First-principles data

Cs2RbCd2Cl7 [I4/mmm, tetragonal] by r2SCAN+rVV10 => DOS effective mass md* of the conduction band 0.54 m_0, effective density of states in the conduction band at 300 K 1e+19 cm^-3, CB1–CB2 separation 1.16 eV, effective mass of a hole (m*h) 2.0 m_0, effective hole mass for density of states calculations 11 m_0, effective density of states in the valence band at 300 K 9e+20 cm^-3
LiTaO3 [P4mm, tetragonal] by r2SCAN meta-GGA => DOS effective mass md* of the conduction band 1.3 m_0, effective density of states in the conduction band at 300 K 3.6e+19 cm^-3, CB1–CB2 separation 1.41 eV, effective mass of a hole (m*h) 1.7 m_0, effective hole mass for density of states calculations 8.3 m_0, effective density of states in the valence band at 300 K 6e+20 cm^-3